With r²SCAN on HSE06 geometries, we obtain for the (B(C)–Cᵢ) defect complex in diamond (carbon) (q = 0, S = 1/2, approximate Cs symmetry) a total net spin on boron atoms of 0.00 electrons and a total net spin on carbon atoms of 1.00 electrons.
With DD-PBE0 on HSE06 geometries, we obtain for the (B(Mg)–Na(Mg)) defect complex in MgO (magnesium oxide) (spin-1/2 center with charge +1 and roughly C1 symmetry) a total net spin on boron atoms of 0.00 electrons, a total net spin on magnesium atoms of -0.01 electrons, a total net spin on sodium atoms of 0.00 electrons and a total net spin on oxygen atoms of 1.01 electrons.